Simulation summary

Crystal & Symmetry & Case & Theory & net magnetization [Bohr magnetons per atom] \\
\hline
hexagonal IrNi$_{11}$ & P$\bar{6}$2m & - & BEEF-vdW & 0.7 \\
Ru3Al2Co7 & P3m1 & - & r²SCAN & 1.0 \\
monoclinic MnHgF$_2$ & C2/m & - & GGA-PBEsol & 0.0 \\
orthorhombic UCu$_2$ & Cmcm & - & HSE & 1.1 \\
monoclinic Co$_4$Pt$_3$Mn$_2$ & C2/m & -2.4% (001) biaxial strain & GGA-PBEsol & 1.4 \\
tetragonal TmAgSe$_2$ & P$\bar{4}$2$_1$m & - & HSE & 0.5 \\
Mn2Cu9Sb & P4/mmm & - & r²SCAN & 0.8 \\
Li2MnSnS4 & Pc & - & GGA-PBEsol & 0.6 \\